Simulation summary

Si0.5Ge0.5(100)-(2×1), with one H on each dimer atom, etch step (*Ge)(*Si)Ge(OH)2 + H2O(g) → (*Ge)Ge(OH)3 + *SiH (H2O breaking the Ge-Si back bond; once the site has reacted with 1 H2O), at the Ge that starts bonded to O at 1.79, O at 1.80, Si at 2.40 and Ge at 2.44 Å, whose 2.40 Å bond breaks, 1.22 nm² cell
functional: r2SCAN+rVV10
remark: one random arrangement of the alloy
Ge-O distance at the transition state (a bond that the reaction forms): 2.01 Å
Si-H distance at the transition state (a bond that the reaction forms): 2.19 Å
scissile O–H bond length in the transition structure: 1.01 Å
scissile Ge–Si bond length in the transition structure: 3.51 Å

Ge(100)-(2×1):H with one H per dimer atom, etch step (*Ge)2(*GeH)Ge(OH) + H2O(g) + H2O(g) → (*Ge)(*GeH)Ge(OH)2 + *GeH + H2O(g) (H2O breaking the Ge-Ge back bond, with a second H2O as the proton's relay), 1.28 nm² cell
functional: r2SCAN+rVV10
Ge-O distance at the transition state (a bond that the reaction forms): 1.87 Å
O-H distance at the transition state (a bond that the reaction forms): 1.06 Å
Ge-H distance at the transition state (a bond that the reaction forms): 1.81 Å
O-H distance at the TS (shorter of the two bonds cleaved): 1.23 Å
transition-state O-H bond length, longer of the two bonds broken: 1.41 Å
scissile Ge–Ge bond length in the transition-state geometry: 3.42 Å